Within r²SCAN on r²SCAN+rVV10 geometries, a surface F atom (bonded to Si of the adsorbate; 2.2 Å above the adsorbate-free surface's top heavy atom) beside reacted SiH2 (turned into FH2Si (with F from the slab, on Al)) on fluorinated α-Al₂O₃(0001) surface with 15.3 bridging F atoms per nm² (adsorbed at an areal density of 0.73/nm²) (remark: other products may be lower) is found to have an initial-state Bader charge of F (no core hole) of -0.85 e and an atoms-in-molecules (AIM) charge on F with the core vacancy present and its charge counted of -0.02 e.
Within ωB97M-V/SMD//B3LYP-D4, the Si-N cleavage reaction in silicon nitride wet etching by aqueous OH⁻ (model cluster Si(NH₂)₃-NHSi(NH₂)₃) (3 added explicit waters, c(etchant) = 1 mol/L, along the associative path) (remark: this method missed its lab check) is found to have a Gibbs energy of the fourth transition state relative to the separated reactants (Si-N breaks and 2 H transfers, 25 °C) of 67.6 kJ/mol and a ΔG(separated reactants → product complex) at 25 °C of -18.5 kJ/mol.
Within HSE06 on r²SCAN geometries, an O atom (bonded to 1 Ga and 3 Zn; 3.14 Å from the defect) at an O vacancy (charge 0; the missing O was bonded to 2 Ga and 2 Zn; nearest metals Ga at 1.6 Å, Ga at 1.7 Å, Zn at 2.6 Å, Zn at 2.8 Å and Zn at 3.3 Å) in amorphous GaZnO_x (Ga/Zn = 1/2) (remark: such values missed their lab check; a learned potential made the glass; includes a lasting rearrangement of the glass) is found to have a ¹⁷O quadrupolar coupling constant C_Q of 3.22 MHz.
Within r²SCAN-D4//ωB97X-D3(BJ), the gas-phase dissociative electron attachment e⁻ + nBuNH2 → nPr + CH2NH2⁻ (parent molecule: butylamine) (remark: not checked against measurements) is found to have a thermochemical threshold at 0 K of 3.78 eV.
The reaction Ta(NtBu)(NMe2)3 → Ta(NMe2)3* + NtBu* (Ta(NtBu)(NMe2)3 = (tert-butylimido)tris(dimethylamido)tantalum) on bare Mo(110) (1.12 nm² cell, gas at 10 Pa) was studied in transition-state theory on rev-vdW-DF2//r²SCAN+rVV10 (remark: this method missed its lab check on sticking probabilities; crowded by its periodic images; with estimated vibrations), where its common logarithm of the net per-site reaction rate in s⁻¹ at 150 °C, competition from other reactions ignored equals 4.0, its common logarithm of the net per-site reaction rate in s⁻¹ at 250 °C, competition from other reactions ignored equals 4.1, its common logarithm of the net per-site reaction rate in s⁻¹ at 350 °C, competition from other reactions ignored equals 4.0 and its common logarithm of the net per-site reaction rate in s⁻¹ at 450 °C, competition from other reactions ignored equals 4.0.
Within LAK on r²SCAN geometries, a Zn atom (bonded to 4 O; 3.53 Å from the defect) at an O vacancy holding one H (charge -1; as H on metal; the missing O was bonded to 3 Ga; nearest metals Ga at 1.3 Å, Ga at 2.0 Å, Ga at 2.4 Å, Ga at 3.0 Å and Ga at 3.5 Å) in amorphous GaZnO_x (Ga/Zn = 5/1) (remark: such values missed their lab check; a learned potential made the glass; metals trap two of the electrons, and in HSE06 such forms are almost never as stable as charge +1) is found to have a zinc-67 quadrupolar coupling C_Q of 22.1 MHz.
An O atom (bonded to 2 In and 2 Zn; 2.78 Å from the defect) at interstitial H (charge -1; as a hydroxyl; nearest metals Zn at 2.2 Å, In at 2.6 Å, Zn at 2.9 Å, In at 3.1 Å and In at 3.1 Å) in amorphous In-Zn oxide (In:Zn = 2:1) was studied in r²SCAN (remark: such values missed their lab check; a learned potential made the glass; the structure isn't a minimum in HSE06; it may ionize in a larger cell; metals trap two of the electrons, and in HSE06 such forms are almost never as stable as charge +1; includes a lasting rearrangement of the glass; the sign means little, as η is near 1), where its ¹⁷O quadrupolar coupling constant C_Q equals 1.39 MHz and its asymmetry parameter η of the electric field gradient tensor equals 0.94.
A N–F defect pair (N_O–F_O) in monoclinic ZrO₂ (defect charge 0, O sites with CN = 3 (host O–Zr 2.05–2.16 Å) and CN = 4 (host O–Zr 2.15–2.27 Å)) was studied in r²SCAN (remark: such values missed their lab check), where its initial-state chemical shift of the oxygen 1s binding energy for one atom 4.0 Å from the centre of the defect, referenced to the perfect lattice equals 0.07 eV, its initial-state chemical shift of the oxygen 1s binding energy for one atom 4.8 Å from the centre of the defect, referenced to the perfect lattice equals -0.16 eV, its initial-state chemical shift of the oxygen 1s binding energy for one atom 5.1 Å from the centre of the defect, referenced to the perfect lattice equals 0.18 eV and its initial-state chemical shift of the oxygen 1s binding energy for one atom 5.2 Å from the centre of the defect, referenced to the perfect lattice equals 0.14 eV.